When intermetallic Sr2Zn2Al in Immm is calculated with r2SCAN, the formation energy from the elements is -0.3 eV atom⁻¹.
We ran r2SCAN on O4PtSe in C2/c and found that its shear modulus of elasticity is 10 GPa and its Young's modulus (Y) is 26 GPa.
We ran r²SCAN+U on magnesium ferrite in Fd-3m and found that its density is 4.38 g/cm³ and its E_compound − E_competing phases is 44 meV atom⁻¹. Experiment gives it a density of 4.52 g/cm³ (spinel, X-ray density).
We ran Boltzmann equation in the hybrid HSE06, with Ba's mass set to 87.6 on BaCu2O10PtSr2Y2 in Cm (temperature: 300, mass of: Ba, mass: 87.6) (remark: without scattering by spins) and found that its b-axis lattice thermal conductivity κ_lat at 300 K with mass substitution on one element (HSE06, phonon BTE) is 2.44 W m-1 K-1 and its κ_lat,c (300 K, BTE, HSE06, mass substitution on one element) is 2.23 W m-1 K-1.
When In7AlAs8 in F-43m (temperature: 900, carriers: electrons, doping: 19) is calculated with strained cells' stresses (r²SCAN+rVV10), the longitudinal modulus used as AMSET input is 102 GPa.
We ran HSE06 on bismuth diselenide in C2/m and found that its assured m*_DOS,h (HSE06) is 0.61 m₀ and its HSE06 mean in-plane hole mass is 0.203 m₀.
When MgBeSn2As4 in I-4 is calculated with perturbation theory (r²SCAN), the ε_∞ (AMSET input) is 11.0.
When a (112) slab of Sm2CdSb4 (samarium cadmium antimonide) in P-4m2 is calculated with r2SCAN, the surface energy γ is 0.7 J/m².
When As2Ba3P in P-62m (temperature: 300, mass of: P, mass: 300.0) is calculated with Boltzmann equation in r²SCAN, with P's mass set to 300, the orientation-averaged phonon thermal conductivity at 300 K from the Boltzmann transport equation using r²SCAN and a modified mass for one element is 1.37 W m-1 K-1, the maximum directional κ_L at 300 K from the r2SCAN phonon Boltzmann transport equation with one element's mass modified is 1.45 W m-1 K-1, the lattice thermal conductivity along the least conductive direction at 300 K (BTE, r2SCAN, one element's atomic mass modified) is 1.33 W m-1 K-1, the lattice thermal conductivity anisotropy κ_max/κ_min at 300 K with one element's mass changed (BTE, r2SCAN) is 1.09, the isotopically pure average lattice thermal conductivity at 300 K (r2SCAN, BTE, one element's mass changed) is 1.37 W m-1 K-1 and the mean relative phonon linewidth at 300 K (BTE, r2SCAN, one element's mass changed) is 2.28 %.
When K2NaGaAs2 in Ibam is calculated with an optimally tuned hybrid (PBE-based), the tuned short-range exact-exchange mixing parameter is 27.3 % and the Wannier spread Ω of the orbital used for tuning is 3.35 Å².
When intermetallic U2RuGa8 in P4/mmm is calculated with r2SCAN, the hyperbolic bandwidth is 0.00 eV, the chroma in the L*a*b* color space is 1, the L* is 78.9, the color coordinate a* is 1, the CIE b* is 0.0 and the lowest plasma energy ħω_p over all polarisations is 2.45 eV.
When Li4PbMnO6 in C2 is calculated with r²SCAN+U, the magnetization M is 0.0 μ_B/atom.
When RbYO2 (rubidium yttrium oxide) in R-3m is calculated with r2SCAN, the formation energy from the elements is -3.0 eV atom⁻¹.
When intermetallic Mn6Fe7 in R-3m is calculated with r2SCAN, the shear modulus of elasticity is 83 GPa and the Young's modulus (Y) is 202 GPa.
When Hf6CoSb2 in P-62m (element: Co) is calculated with PBEsol, harmonic, the PBEsol frequency of the lowest zone-center optical mode (imaginary given as negative) is 84 cm⁻¹, the highest zone-centre vibrational frequency in PBEsol neglecting LO–TO splitting is 210 cm⁻¹, the min ω_ph(q) over cell-doubling q (PBEsol, < 0 if imaginary) is 55 cm⁻¹, the PBEsol frequency of the most unstable phonon mode (negative, or 0 if no mode is unstable) is 0 cm⁻¹, the maximum lattice vibrational frequency at the PBEsol level is 223 cm⁻¹ and the average phonon frequency (PBEsol) is 129 cm⁻¹.
We ran r2SCAN on Mg3NiO4 (magnesium nickel oxide) in Pm-3m and found that its magnetization M is 0.0 μ_B/atom.
When Sc2AsSe in Imma is calculated with r2SCAN, the magnetization M is 0.0 μ_B/atom.
We ran r²SCAN+U on GaGe2LiO6 in C2/c and found that its calculated minimum direct band gap is 3.67 eV.
We ran linear response in r²SCAN on intermetallic LuPdSn in P-62m and found that its EPC constant λ is 0.38.
When NiO4Te in P21/c is calculated with r²SCAN+U (remark: with a line 93% as strong at 464 cm⁻¹), the frequency of the most intense IR-active mode is 645 cm⁻¹.
When chalcopyrite NaPN2 in I-42d is calculated with r²SCANh, the calculated minimum direct band gap is 6.25 eV, the density is 3.19 g/cm³ and the E_compound − E_competing phases is -213 meV atom⁻¹.
When a (011) slab of La4Al2O9 (lanthanum aluminum oxide) in P21/c is calculated with r2SCAN, the surface energy γ is 1.1 J/m².
We ran r2SCAN on TiTa3 in Fm-3m and found that its magnetization M is 0.3 μ_B/atom.
When AgBiO2 in P21/m is calculated with r²SCAN+rVV10 with the gap of HSE06, with independent particles, the extinction coefficient k of the film at 633 nm is 0.00 and the thin-film refractive index (n) at λ = 633 nm is 2.53.